A neutral vacancy on the Zr sublattice (VZr) in ZrCrSi₂ (Pbam) (Wyckoff 8i, x = 0.17, y = 0.45, z = 0.25, zirconium-rich growth) was studied in r²SCAN, where its formation energy equals 3.81 eV.
Within r²SCAN, a neutral Y vacancy in Y2SiO4(CO3) (P-1) (site 2i at 0.24 0.33 0.31, Y-rich) is found to have a formation energy of 15.02 eV.